DFT results

PET-OMat-S (machine-learned potential) predicts that ordered Sn₀.₄Ge₀.₆ (R3̄m, #166) ((0001) biaxial strain, ε = +0.8%) has a strain energy of 1.309 meV per atom and a mean in-plane stress σ∥ (positive = tensile) of 0.882 GPa.

MACE-MPA-0 (machine-learned potential) predicts that SrRuO3 (C2/m) (-2% biaxial strain in the (100) plane) has a strain energy of 2.441 meV per atom and a mean in-plane stress σ∥ (positive = tensile) of -1.688 GPa.

SevenNet-l3i5 (machine-learned potential) gives ordered Sr₀.₅Ca₀.₅TiO₃ (Cmmm, #65) ((001) biaxial strain, ε = -2%) a strain energy of 8.638 meV per atom and a mean in-plane stress σ∥ (positive = tensile) of -5.761 GPa.

LDA predicts that Cd2SSe (Pmn21) (+1.2% shear strain between [100] and [010]) has a strain energy of 0.186 meV per atom and a shear stress of 0.194 GPa.

r2SCAN gives ThO2 (Fm-3m) (-1% biaxial strain in the (001) plane) a strain energy of 3.832 meV per atom and a mean in-plane stress σ∥ (positive = tensile) of -4.245 GPa.

SevenNet-l3i5 (machine-learned potential) gives Hf3 N4 (I4̄3d, #220) ((001) biaxial strain, ε = +0.8%) a strain energy of 0.548 meV per atom and a mean in-plane stress σ∥ (positive = tensile) of 0.722 GPa.

MACE-MPA-0 (machine-learned potential) predicts that ordered HfGe₀.₅Si₀.₅O₄ (I4̄, #82) ((100) biaxial strain, ε = -2%) has a strain energy of 10.29 meV per atom and a mean in-plane stress σ∥ (positive = tensile) of -8.330 GPa.

GFN1-xTB (tight binding) gives face-centered cubic Cu (uniaxially strained by +2.4% along [111]) a strain energy of 0.701 meV per atom and a uniaxial stress σ (positive in tension) of 1.036 GPa.